First-principles data

crystal  space group  system  theory  mean atomic volume [Å3/atom]
AgSb₂Au  Cmmm, No. 65  under 3 GPa  DFT-PBE  22.7